Calculated properties

## bare monoclinic HfO2(-111), reaction Hf* + SiF4(g) → [1 Si in Hf's place]* + HfF4(g) at a top Hf atom (originally bonded to 6 O), 1.31 nm² cell
r2SCAN+rVV10 results
remark: not checked against measurements
conversion-step reaction energy (negative = exothermic): 2.63 eV

## bare α-Al2O3(0001), reaction Al* + BF3(g) → [1 B in Al's place]* + AlF3(g) at a top Al atom (originally bonded to 3 O), 1.37 nm² cell
r2SCAN+rVV10 results
remark: not checked against measurements
conversion-step reaction energy (negative = exothermic): -0.38 eV

## bare wurtzite ZnO(10-10), reaction Zn* + WF6(g) → [1 W in Zn's place, with 4 F adsorbed]* + ZnF2(g) at a top Zn atom (originally bonded to 3 O), 1.34 nm² cell
r2SCAN+rVV10 results
remark: not checked against measurements
conversion-step reaction energy (negative = exothermic): -0.59 eV

## clean Y<sub>2</sub>O<sub>3</sub>(111), bixbyite (D5_3) structure, reaction Y* + BCl3(g) → [1 B in Y's place]* + YCl3(g) at a top Y atom (originally bonded to 5 O), 1.94 nm² supercell
RPBE//r2SCAN+rVV10 results
remark: not checked against measurements
conversion-step reaction energy (negative = exothermic): 0.38 eV

## bare β-Ga2O3(010), reaction Ga* + TaCl5(g) → [1 Ta in Ga's place, with 2 Cl adsorbed]* + GaCl3(g) at a top Ga atom (originally bonded to 3 O), 1.37 nm² cell
rev-vdW-DF2//r2SCAN+rVV10 results
remark: not checked against measurements; the surface is metastable, as it has a lower form
conversion-step reaction energy (negative = exothermic): -4.03 eV

## bare MgO(100), reaction Mg* + TaCl5(g) → [1 Ta in Mg's place, with 3 Cl adsorbed]* + MgCl2(g) at a top Mg atom (originally bonded to 5 O), 1.41 nm² cell
r2SCAN+rVV10 results
remark: not checked against measurements
conversion-step reaction energy (negative = exothermic): -1.65 eV

## clean (110) facet of rutile-structured TiO<sub>2</sub>, reaction Ti* + WCl6(g) → [1 W in Ti's place, with 2 Cl adsorbed]* + TiCl4(g) at a top Ti atom (originally bonded to 5 O), 1.15 nm² supercell
RPBE//r2SCAN+rVV10 results
remark: not checked against measurements; sensitive to the slab's thickness
conversion-step reaction energy (negative = exothermic): -0.49 eV

## clean In<sub>2</sub>O<sub>3</sub>(111), bixbyite (D5_3) structure, reaction In* + NbCl5(g) → [1 Nb in In's place, with 2 Cl adsorbed]* + InCl3(g) at a top In atom (originally bonded to 5 O), 1.78 nm² supercell
ωB97M-V//r2SCAN+rVV10 results
remark: not checked against measurements
conversion-step reaction energy (negative = exothermic): -4.43 eV

## amorphous SiO2 with 1.4 free OH per nm², reaction Si* + 2 BCl3(g) → [2 B in Si's place, with 2 Cl adsorbed]* + SiCl4(g) at a top Si atom (originally bonded to 4 O), 1.45 nm² cell
ωB97M-V//r2SCAN+rVV10 results
remark: not checked against measurements; a state may be metastable; one patch of a glass that a learned potential made; the site is in a strained three-membered ring; the surface is metastable, as it has a lower form
conversion-step reaction energy (negative = exothermic): -3.22 eV

## bare monoclinic ZrO2(-111), reaction Zr* + SiF4(g) → [1 Si in Zr's place]* + ZrF4(g) at a top Zr atom (originally bonded to 6 O), 1.33 nm² cell
r2SCAN+rVV10 results
remark: not checked against measurements
conversion-step reaction energy (negative = exothermic): 2.37 eV

## bare NiO(100), reaction Ni* + SiCl4(g) → [1 Si in Ni's place, with 2 Cl adsorbed]* + NiCl2(g) at a top Ni atom (originally bonded to 5 O), 1.38 nm² cell
r2SCAN+rVV10 results
remark: not checked against measurements
conversion-step reaction energy (negative = exothermic): -0.43 eV